First-principles data

crystal; system; method; remark; result
amorphous SiO2 with a surface OH concentration of 4.1 × 10¹⁴ cm⁻²; "etch step (*O)2SiF2 + HF(g) → (*O)SiF3 + *OH (HF breaking the Si-O back bond; once the site has reacted with 1 HF), 1.45 nm² cell, Si site starting with 1.57 and 1.58 Å bonds to F and 1.59 and 1.61 Å bonds to O"; HSE06-D3(BJ)//r2SCAN+rVV10; "r2SCAN+rVV10 missed its lab check on barriers; one patch of a glass that a learned potential made; one site of one small amorphous model; the surface is metastable, as it has a lower form"; "activation energy from the adsorbed state 1.43 eV; TS energy relative to separated reactants 0.83 eV; reverse activation energy 1.41 eV"
H-covered Si(001)-2×1 with unrebonded SB steps; "reaction AsH3(g) + H* → AsH2* + H2(g) (exchange with a surface group; the two bonds swap partners) at a surface Si atom at a step's edge, 4.73 nm² cell"; ωB97M-V//r2SCAN+rVV10 with a CCSD(T) cluster correction; not checked against measurements; "activation energy from the adsorbed state 2.39 eV; transition state energy with respect to the isolated reactants 2.12 eV; energy barrier of the reverse surface reaction, from adsorbed products 2.46 eV; Ea,overall incl. desorption (largest energy increase from any state to a later one) 2.39 eV"
clean (110) surface of GaAs; "reaction Zn(CH3)2(g) → ZnCH3* + CH3* (dissociative adsorption; ZnCH3 goes to the As atom and CH3 to the Ga atom) at two bonded surface atoms (bare Ga and bare As), 1.35 nm² supercell"; r2SCAN+rVV10; "this method missed its lab check on barriers; a barrierless path may exist; a lower path may exist"; "activation energy from the adsorbed state 0.01 eV; transition state energy with respect to the isolated reactants -0.57 eV; reverse activation energy 0.80 eV; ΔE‡_overall, largest rise from any state to a subsequent one 0.01 eV"
hydrogen-passivated (2×1) reconstruction of the silicon (001) surface, outside the reaction site; "reaction C2H4(g) → C2H4* (addition to dangling bonds; one C atom bonds to each site) at the two atoms of one dimer (bare Ge and bare Ge), 2.36 nm² supercell"; HSE06-D3(BJ)//r2SCAN+rVV10; r2SCAN+rVV10 missed its lab check on barriers; "activation energy from the adsorbed state 0.34 eV; transition state energy with respect to the isolated reactants -0.39 eV; reverse activation energy 1.26 eV"
a-Si3N4 with an areal density of 4.3 per nm² for NH2 and 4.3 per nm² for NH; reaction NH2* + imidazole → N2C3H3* + NH3, surface cell area 1.16 nm²; r2SCAN+rVV10; "this method missed its lab check on barriers; its edge-sharing tetrahedra may be unusually reactive; one patch of a glass that a learned potential made; other bonds change too; the slab has a lower form"; "activation barrier from the adsorbed state 1.68 eV; TS energy relative to separated reactants 0.72 eV"
TiN(100) (clean surface); reaction GaCl3 → GaCl2* + Cl*, surface cell area 1.16 nm²; r2SCAN+rVV10; "this method missed its lab check on barriers; a higher saddle may lie on the way; other bonds change too; the adsorbed molecule has a nearly broken bond; the saddle may be that of another motion"; activation barrier from the adsorbed state 0.36 eV
amorphous InGaZnO4 surface bearing 6.9 OH groups per nm²; "reaction O-H* + O-SiHCl2* → (O)2SiHCl* + HCl (later ligand exchange; following O-H* + SiHCl3 → O-SiHCl2* + HCl; the grafted Si is bonded to one O of the surface), 1.16 nm² supercell"; ωB97M-V//r2SCAN+rVV10; "r2SCAN+rVV10 missed its lab check on barriers; may be largely strain; one patch of a glass that a learned potential made; the saddle covers only part of the step"; "activation energy Ea 0.61 eV; energy barrier of the reverse surface reaction, from adsorbed products 0.77 eV"